Calculated properties

crystal & case & method & remark & result \\
\hline
clean TiN (100) facet & reaction Ru(cymene)(chd) → Ru(cymene)* + chd* (Ru(cymene)(chd) = (1,3-cyclohexadiene)(p-cymene)ruthenium) at a full inhibitor layer of acetic acid (bound by AcOH → C2H3O2* + ½ H2; 5.6 per nm²), 10 Pa gas pressure, 1.78 nm² cell & transition-state theory on r²SCAN+rVV10 & not checked against measurements; a surface atom is drawn up, over an unknown barrier; from a constrained structure, not a true saddle; its electronic state is in doubt; the inhibitors move aside, over an unknown barrier; with estimated vibrations & log10 of the forward prefactor in s⁻¹ at 250 °C, with the adsorbed state as the initial state 12.6; log10 of the rate constant from the adsorbed state in s⁻¹ at 250 °C -48.9 \\
Ru(0001) (clean surface) & reaction [C4H11O3Si]H* + HfCl4 → [C4H11O3Si]HfCl3* + HCl at a full inhibitor layer of butyltrihydroxysilane (bound by Si(nBu)(OH)3 → SiC4H11O3* + ½ H2; 5.1 per nm²), 10 Pa gas pressure, 1.57 nm² cell & transition-state theory on rev-vdW-DF2//r²SCAN+rVV10 & not checked against measurements; with estimated vibrations & base-10 logarithm of the per-site net rate in s⁻¹ at 150 °C, assuming no competing reactions -14.1; base-10 logarithm of the per-site net rate in s⁻¹ at 250 °C, assuming no competing reactions -11.6; base-10 logarithm of the per-site net rate in s⁻¹ at 350 °C, assuming no competing reactions -9.8 \\
amorphous HfO$_{2}$ with 6.7 OH/nm² & reaction O-[C3H7Cl2Si]* + HfCl4 → O-HfCl3* + [C3H7Cl2Si]Cl* at a full inhibitor layer of trichloro(propyl)silane (bound by Si(nPr)Cl3 + H* → SiC3H7Cl2* + HCl; 2.5 per nm²), less one molecule per cell,, surface cell area 1.19 nm² & rev-vdW-DF2//r²SCAN+rVV10 & not checked against measurements; an unconfirmed saddle; one patch of a glass that a learned potential made & apparent barrier (transition state vs. separated reactants) -0.22 eV; activation energy E$_{a}$ referenced to the adsorbed state 1.27 eV \\
bare Cu(111) & reaction CoCp(CO)2 → C7H4CoO2* + H* (by C-H scission; CoCp(CO)2 = dicarbonyl(cyclopentadienyl)cobalt), 0.88 nm² cell, gas at 10 Pa & transition-state theory on rev-vdW-DF2//r²SCAN+rVV10 & this method missed its lab check on sticking probabilities & log10 of the backward rate constant (s⁻¹) at 250 °C 4.8; log10 of the probability of reaction per gas-surface collision at 250 °C -7.5 \\
pristine cubic TaN(100), distorted & pentakis(dimethylamido)tantalum adsorbed on a full inhibitor layer of aniline (bound by aniline → C6H6N* + ½ H2; 3.9 per nm²), 10 Pa gas pressure, 1.54 nm² cell & transition-state theory on rev-vdW-DF2//r²SCAN+rVV10 & not checked against measurements; its electronic state is in doubt; the ideal slab's distortion is peculiar to this cell; with estimated vibrations & log10 θ$_{mol}$,eq (fractional, non-reactive) at 250 °C -10.9 \\
bare a-Al$_{2}$O$_{3}$ & reaction [C6H6N]* + HfCl4 → Cl* + [C6H6N]HfCl3 at a full inhibitor layer of aniline (bound by aniline → C6H6N* + H*; 2.7 per nm²), surface cell area 1.11 nm² & rev-vdW-DF2//r²SCAN+rVV10 & not checked against measurements; one patch of a glass that a learned potential made & E(separated products) − E(separated reactants) 0.28 eV \\
amorphous SiO$_{2}$ with 4.1 OH/nm² & Si(NCO)4 adsorbed on a full inhibitor layer of (dimethylamino)trimethylsilane (bound by SiMe3(NMe2) + H* → SiC3H9* + C2H7N; 2.8 per nm²), less one molecule per cell,, 10 Pa gas pressure, 1.45 nm² cell & transition-state theory on optB88-vdW//r²SCAN+rVV10 & not checked against measurements; one patch of a glass that a learned potential made; the slab has a lower form; with estimated vibrations & log10 θ$_{mol}$,eq (fractional, non-reactive) at 250 °C -4.1 \\
W(110) (clean surface) & (tert-butylimido)tris(dimethylamido)tantalum adsorbed on a full inhibitor layer of aniline (bound by aniline → C6H6N* + ½ H2; 2.7 per nm²), less one molecule per cell,, surface cell area 1.48 nm² & r²SCAN+rVV10 & not checked against measurements; its electronic state is in doubt & ΔE$_{ads}$ for the molecularly adsorbed state (negative = stable) -1.20 eV \\
amorphous Ta2O5 with 4.7 OH per nm², carrying the product of O-H* + MoOF4 → O-MoOF3* + HF & H2 adsorbed, 1.27 nm² cell & r²SCAN+rVV10 & not checked against measurements; one patch of a glass that a learned potential made; the precursor's own reaction is doubtful; the slab has a lower form & ΔE$_{ads}$ for the molecularly adsorbed state (negative = stable) -0.06 eV \\
clean CoSi$_{2}$(111) terminated by a Si-Co-Si trilayer & reaction [C4H9S]* + Hf(NMe2)4 → NMe2* + [C4H9S]Hf(NMe2)3 (Hf(NMe2)4 = tetrakis(dimethylamido)hafnium) at a full inhibitor layer of butanethiol (bound by BuSH → C4H9S* + H*; 3.6 per nm²), 10 Pa gas pressure, 1.10 nm² cell & transition-state theory on r²SCAN+rVV10 & not checked against measurements; a higher saddle may lie on the way; from a constrained structure, not a true saddle; the true top may be higher; with estimated vibrations & log10 of the forward prefactor in s⁻¹ at 250 °C, with the adsorbed state as the initial state 7.4; log10 of the rate constant from the adsorbed state in s⁻¹ at 250 °C -27.0 \\
Co(0001) (clean surface) & H2O adsorbed on a full inhibitor layer of 3-hexyne (bound by hexyne → C6H9* + ½ H2; 3.4 per nm²), surface cell area 1.47 nm² & r²SCAN+rVV10 & - & nearest-neighbor distance from the molecule's H to surface C 2.43 Å; Bader charge of the adsorbate -0.01 e \\
amorphous MoO$_{3}$ with 4.1 OH/nm² (model of the native oxide on Mo) & reaction Mo(MeCp)(CO)2(NO) → Mo(MeCp)(CO)(NO)* + CO (Mo(MeCp)(CO)2(NO) = dicarbonyl(methylcyclopentadienyl)(nitrosyl)molybdenum), 10 Pa gas pressure, 1.46 nm² cell & transition-state theory on optB88-vdW//r²SCAN+rVV10 & r2SCAN+rVV10 missed its lab check on sticking probabilities; an upper limit; from a constrained structure, not a true saddle; one patch of a glass that a learned potential made; with estimated vibrations & Arrhenius activation energy of the reaction from the adsorbed state at 250 °C 0.54 eV; log10 of the rate constant from the adsorbed state in s⁻¹ at 250 °C 6.7; log10 of the probability of reaction per gas-surface collision at 250 °C -2.0 \\